{"compound": "InGaZnO4 (amorphous)", "system": "Zn atom (bonded to 5 O; 3.42 Å from the defect) at an O vacancy (charge 0; the missing O was bonded to 1 In and 2 Zn; nearest metals Zn at 1.9 Å, In at 1.9 Å, Zn at 2.3 Å, Ga at 2.8 Å and Ga at 3.0 Å)", "method": "HSE06 on r2SCAN geometries", "remark": "such values missed their lab check; a learned potential made the glass; the sign means little, as η is near 1", "⁶⁷Zn C_Q [MHz]": -24.9}
{"compound": "amorphous mixed oxide of indium, gallium and zinc in the atomic proportions 2:1:3", "system": "Zn atom (bonded to 5 O; to 4 O without the defect; 3.57 Å from the defect) at an O vacancy (charge +2; the missing O was bonded to 2 In, 1 Ga and 1 Zn; nearest metals In at 2.2 Å, Ga at 2.3 Å, In at 2.3 Å, Zn at 2.9 Å and Zn at 3.4 Å)", "method": "DFT-r2SCAN", "remark": "such values missed their lab check; a learned potential made the glass; includes a lasting rearrangement of the glass", "⁶⁷Zn C_Q [MHz]": -32.5, "ηQ": 0.39}
{"compound": "amorphous In-Zn oxide (In:Zn = 1:3)", "system": "Zn atom (bonded to 4 O; 3.19 Å from the defect) at interstitial H (charge -1; as a hydroxyl; nearest metals Zn at 2.3 Å, Zn at 2.4 Å, In at 2.7 Å, Zn at 2.7 Å and Zn at 2.8 Å)", "method": "HSE06 on r2SCAN geometries", "remark": "such values missed their lab check; a learned potential made the glass; it may ionize in a larger cell; metals trap two of the electrons, and in HSE06 such forms are almost never as stable as charge +1", "⁶⁷Zn C_Q [MHz]": -25.9}
{"compound": "amorphous In-Ga-Zn oxide (In:Ga:Zn = 1:3:6)", "system": "Zn atom (bonded to 5 O; 3.39 Å from the defect) at an O vacancy (charge +2; the missing O was bonded to 1 Ga and 3 Zn; nearest metals Zn at 1.9 Å, Zn at 2.4 Å, Ga at 2.8 Å, Zn at 3.0 Å and Zn at 3.1 Å)", "method": "DFT-r2SCAN", "remark": "such values missed their lab check; a learned potential made the glass", "⁶⁷Zn C_Q [MHz]": 13.3, "ηQ": 0.25}